{"formula": "Cu2ZnSiS4", "sg": "Pmn21", "case": "Si_Zn", "xc": "r2SCAN with HSE06 band edges", "E(2+/1+) - E_VBM [eV]": 0.91, "E_CBM - E(2+/1+) [eV]": 1.76, "E(1+/0) - E_VBM [eV]": 1.09, "donor ionization energy (1+/0) [eV]": 1.57, "acceptor ionization energy (0/1−) [eV]": 2.29, "E_CBM - E(0/1−) [eV]": 0.38}
{"formula": "(112)-oriented UIrGa5 surface", "sg": "P4/mmm", "case": "outermost layer 2 Ga, subsurface UIrGa", "xc": "DFT (r2SCAN)", "work function Φ [eV]": 4.2}
{"formula": "3R-LaCuO2", "case": "hole self-trapping", "xc": "DFT (r2SCAN)", "polaron binding energy [eV]": 0.42, "trap level above the valence band edge [eV]": 1.03, "structural distortion energy ΔE_dist [eV]": 0.61, "migration barrier [eV]": 0.15}
{"formula": "ScAl0.5Mg0.5", "sg": "Pm-3m", "case": "randomly substituted solid solution", "xc": "DFT (r2SCAN)", "V/N [Å3/atom]": 21}
{"formula": "tetragonal LiBO2", "case": "H_i", "xc": "r2SCAN with HSE06 band edges", "E(1+/1−) - E_VBM [eV]": 5.14, "E_CBM - E(1+/1−) [eV]": 4.07}
{"formula": "Rb2Na3ReO6", "sg": "C2/m", "case": "N on O's site, site 8j at 0.22 0.37 0.7", "xc": "r2SCAN with HSE06 band edges", "acceptor ionization energy (0/1−) [eV]": 2.07, "E_CBM - E(0/1−) [eV]": 1.47}
{"formula": "(10-14)-oriented NiCu3 surface", "sg": "R-3m", "case": "outermost layer NiCu3, subsurface NiCu3", "xc": "DFT (r2SCAN)", "m_loc of the uppermost Ni sites [Bohr magnetons]": 0.57}
{"formula": "Sc5AsS4", "sg": "Immm", "case": "(001) surface, ending in half a plane of ScS over ScAs", "xc": "DFT (r2SCAN)", "work function Φ [eV]": 2.8}